Computed values

When the gas-phase dissociative ionization e⁻ + Mg(NH2)(NEtMe) → Mg(NEtMe)⁺ (rearranged) + NH2 + 2 e⁻ is calculated with PBE0-D3(BJ)//ωB97X-D3(BJ) (remark: not checked against measurements), the thermodynamic threshold (T = 0 K) is 10.09 eV.
We ran scalar-relativistic CCSD(T) on a pair of neutral B and Bi atoms in vacuum (lowest electronic state found, classical scattering by the repulsive part of the potential, by centre-of-mass energy) (remark: not checked against measurements) and found that its momentum transfer cross-section σ_mt at a collision energy of 100 eV is 2.94 Å², its momentum transfer cross-section σ_mt at a collision energy of 300 eV is 1.69 Å² and its momentum transfer cross-section σ_mt at a collision energy of 1000 eV is 0.815 Å².
We ran rev-vdW-DF2 on the band of the Si-O stretch of OH bonded to Mo and Si (mixed with the motion of the slab's own bonds; one mode per cell) at the reacting site before the step O-H* + O-MoCl4* → (O)2MoCl3* + HCl (earlier: MoCl5 binds at O-H and loses Cl as HCl) on amorphous SiO2 with a surface OH density of 4.1 nm⁻² (1.5 nm² cell) (remark: not checked against measurements; one small patch, and a learned potential made the glass; less sure, as it couples to atoms that were held) and found that its IR intensity per cell from the dynamic dipole normal to the surface is 40 km/mol.
We ran r²SCAN on a Zn atom (bonded to 5 O; 3.28 Å from the defect) at an O vacancy (charge 0; the missing O was bonded to 2 In and 2 Zn; nearest metals In at 1.7 Å, Zn at 2.2 Å, In at 2.4 Å, Zn at 2.6 Å and Zn at 3.3 Å) in In-Zn-O in the amorphous phase (In:Zn at. ratio 2:1) (remark: such values missed their lab check; a learned potential made the glass) and found that its ⁶⁷Zn NQCC (C_Q) is 17.9 MHz and its quadrupole asymmetry parameter η is 0.61.
We ran ωB97M-V//ωB97X-D3(BJ) on gaseous Ni(iPr-amd)⁺ (triplet, cation of: (N,N'-diisopropylacetamidinato)nickel) (remark: the singlet is spin-contaminated, so the true gap is probably about twice this) and found that its relative electronic energy of the singlet (triplet = 0) is 0.31 eV.
When H-decorated O vacancy near the interface of amorphous HfO2 on amorphous InGa3Zn2O8 (0.7 Å into the amorphous InGa3Zn2O8 from interface 1) is calculated with HISS (remark: one site in one model; a nearby site is lower; a lower state of another sort isn't counted; a lower structure may be missing; the passivant doesn't stay bonded at the defect; its depth differs with its charge; not checked against measurements), the reaction energy of passivation with H2 as the atomic reservoir, E_F at midgap of amorphous InGa3Zn2O8 (negative if exothermic) is -2.39 eV.
When an In atom (bonded to 3 C, and to 2 N and Al of the surface) of intact adsorbed InMe3 on bare AlN (10-10) substrate (coverage 1.08 per nm²) is calculated with PBEsol ΔSCF on r2SCAN+rVV10 geometries (remark: not checked against measurements; partly dissociated, with a bond stretched by over 18%; at best metastable, as a reacted form is lower), the In 3d5/2 chemical shift with respect to In bonded to 3 C in trimethylindium (TMI) vapor is -0.60 eV.
We ran ωB97M-V//ωB97X-D3(BJ) on the product complex of the gas-phase abstraction RhCl3 + SiCl3 → RhCl2 + SiCl4 (doublet) (remark: not checked against measurements; a ground state's spin is unsure) and found that its enthalpy at 298 K with respect to the infinitely separated reactants is -295.0 kJ mol⁻¹.